With r²SCAN molecular dynamics, we obtain for the recoil ejection of SiF from the surface of β-Si3N4(0001) with 6.0 F and 6.0 NH per nm² (kick 50° from the outward normal at a random open azimuth to the group SiF as a whole, which has 3 Si-N bonds to the surface and whose Si lies 1.28 Å below the highest atom, 1.50 nm² cell at 0 K, one trajectory after a recoil of 27.73 eV) an outward normal displacement Δz of SiF at 89.52 fs of 3.52 Å. With r2SCAN, we obtain for an O atom (bonded to 3 Ga at 1.84 to 1.96 Å) in Ga2O3 with an amorphous structure (no defects, quench #8) (remark: such values missed their lab check; a learned potential made the glass) a ¹⁷O quadrupolar coupling constant C_Q of 3.03 MHz and a η (EFG) of 0.45. With PBEsol on r²SCAN geometries, we obtain for one impact of a neutral 25 eV Ar atom on α-quartz SiO2(0001) with 9.7 geminal silanols per nm², after 9.7 exchanges per nm² of OH for Cl (incident along the normal, on a line that passes 1.93 Å from Cl 0.7 Å above the top and 0.54 Å from O 1.4 Å below the top, slab at 0 K, at the moment of the greatest force on the projectile) (remark: not checked against measurements; one trajectory, not a mean) a system potential energy measured from that of the unperturbed target and the free projectile of 10.17 eV. Calculations on the band of the bend of CH bonded to two C and Ru (mixed with the bend of CH bonded to two C and two Ru; the 2nd highest in wavenumber of 6 such; one mode per cell) at the reacting site before the step C5H5* → C5H4* + H* (earlier: Cp is adsorbed alone) on pristine Ru(0001) slab (computational cell 1.0 nm² in area) with PBEsol (remark: such values missed their lab check in r2SCAN+rVV10) yield a harmonic frequency of 1189 cm⁻¹. With HSE06, we obtain for Ti on Mo's site in free-standing monolayer MoSSe (Janus 2H) (remark: a charge is only barely stable) a stable charge state at midgap Fermi level of -1 e, a maximum stable charge state of 1 e and a minimum stable defect charge q_min of -2 e. Calculations on the band of the Al-C stretch of CH3 bonded to Al (mixed with the rock of CH3 bonded to Al; one mode per cell) at the reacting site before the step Cl* + AlMe2* → AlMe2Cl (earlier: AlMe2Cl monomer dissociates at its bond to Cl) on pristine Rh(111) slab (computational cell 1.0 nm² in area) with rev-vdW-DF2 yield a d_avg of the bonds involved in the stretching mode of 1.958 Å. Calculations on one Xe atom in amorphous Si4O5N2 (at one cell's bottleneck, in a ring of 8 Si, 1 N and 7 O atoms, centred 1.84 Å from the nearest atom of the undisturbed glass, closest contact Xe to O 2.61 Å) with r²SCAN+rVV10 (remark: a learned potential made the glass) yield a diffusion jump length λ of 6.4 Å, a greatest start-to-end displacement of an atom of the glass matrix in the activated hop of 0.5 Å, a diffusion barrier of that individual hop from its less stable site, with coarser settings of 1.46 eV and a ΔE‡ for that one hop from the deeper to the shallower site (coarser settings) of 3.33 eV. With r²SCAN with a full core hole, we obtain for an O atom (neighbours Ga at 1.88 Å (which has 5 O), Ga at 1.91 Å (5 O), Ga at 1.95 Å (5 O)) in amorphous indium gallium oxide with an atomic In:Ga ratio of 1:5 (defect-free, melt-quenched sample 2, broadened by 1 eV, energy scale aligned to the experimental peak of ZnO) (remark: such values missed their lab check; a learned potential made the glass) an oxygen K-edge photoabsorption onset (defined by σ reaching 0.25 Mb) of 532.49 eV, an absorption-weighted mean photon energy ⟨E⟩ at the O K edge from 528 to 548 eV of 539.05 eV, an oxygen K-edge absorption peak energy (1st of 4 peaks) of 534.1 eV, a hν at the 2nd of 4 O K-edge absorption maxima of 536.9 eV, a position of the 3rd of 4 oxygen K-edge X-ray absorption peaks of 540.7 eV and a position of the 4th of 4 absorption peaks at the O K edge of 544.8 eV.